{"compound": "lanthanum bismuth nitride (La7Bi3N2)", "space_group": "Cmmm", "system": "(1 0 0) slab, 7.7 Å thick film", "method": "HISS", "density of states N(E) averaged over approximately E_F ± 0.2 eV [states/eV per atom]": 0.732}
{"compound": "SrRu2Ge2", "space_group": "Fddd", "system": "(010) surface, 7.8 Å film", "method": "PBEsol", "density of states N(E) averaged over approximately E_F ± 0.2 eV [states/eV per atom]": 0.698}
{"compound": "VPt4 intermetallic", "space_group": "I4/m", "method": "r2SCAN+SOC", "density of states N(E) averaged over approximately E_F ± 0.2 eV [states/eV per atom]": 1.046}
{"compound": "Fe2Ni3Cu", "space_group": "P4/mmm", "method": "PBEsol+SOC", "density of states N(E) averaged over approximately E_F ± 0.2 eV [states/eV per atom]": 0.746, "largest atomic spin magnetic moment [μ_B]": 2.589, "maximum absolute local orbital moment [μ_B]": 0.049}
{"compound": "BaPtZn3 intermetallic", "space_group": "Cmc2_1", "system": "(0 1 0) slab, 18.0 Å thick film", "method": "HISS", "density of states N(E) averaged over approximately E_F ± 0.2 eV [states/eV per atom]": 0.395}
{"compound": "ordered Ba2.5Ca0.5Mg2", "space_group": "P4/mmm", "system": "(1 0 1) slab, 4.2 Å thick film", "method": "HSE06", "density of states N(E) averaged over approximately E_F ± 0.2 eV [states/eV per atom]": 1.574}
{"compound": "ScZr2Ni2", "space_group": "P4/mbm", "system": "(100) surface, 7.3 Å film", "method": "LDA", "density of states N(E) averaged over approximately E_F ± 0.2 eV [states/eV per atom]": 1.050}
{"compound": "Ti2Rh", "space_group": "I4/mmm", "system": "(001) surface, 19.4 Å film", "method": "r2SCAN", "density of states N(E) averaged over approximately E_F ± 0.2 eV [states/eV per atom]": 0.967}
{"compound": "Ru2Ir3Co2", "space_group": "C2/m", "system": "(100) surface, 13.0 Å film", "method": "vdW-DF2", "density of states N(E) averaged over approximately E_F ± 0.2 eV [states/eV per atom]": 1.316, "spin polarisation of the electronic states near the Fermi level [%]": -11.53, "largest atomic spin magnetic moment [μ_B]": 1.681}
{"compound": "Nb5Pd4Au", "space_group": "P4/mmm", "system": "(110) surface, 3.9 Å film", "method": "PBEsol", "density of states N(E) averaged over approximately E_F ± 0.2 eV [states/eV per atom]": 1.204}
{"compound": "Ta8Pt", "space_group": "I4/mmm", "method": "HSE12s", "density of states N(E) averaged over approximately E_F ± 0.2 eV [states/eV per atom]": 0.590}
{"compound": "TiTaIr2 intermetallic", "space_group": "P4/mmm", "system": "(1 1 0) slab, 8.2 Å thick film", "method": "PBEsol", "density of states N(E) averaged over approximately E_F ± 0.2 eV [states/eV per atom]": 0.876}
{"compound": "cobalt titanium germanide (CoTi2Ge2)", "space_group": "P4/mbm", "method": "r2SCAN", "density of states N(E) averaged over approximately E_F ± 0.2 eV [states/eV per atom]": 0.523}
{"compound": "PdNiAuIn2 intermetallic", "space_group": "P3m1", "system": "(11-20) slab, 4.4 Å thick film", "method": "r2SCAN", "density of states N(E) averaged over approximately E_F ± 0.2 eV [states/eV per atom]": 0.477}
{"compound": "Ba2PtPd intermetallic", "system": "film, in (100) orientation,, about 11 Å thick, orientation given in the ordered crystal's axes, with rhodium in place of the outermost palladium", "method": "PBEsol", "density of states N(E) averaged over approximately E_F ± 0.2 eV [states/eV per atom]": 0.575}
{"compound": "Ru3PtGeSi3", "space_group": "P4mm", "system": "(1 1 0) slab, 10.6 Å thick film", "method": "SG4", "remark": "doubtful", "density of states N(E) averaged over approximately E_F ± 0.2 eV [states/eV per atom]": 0.326}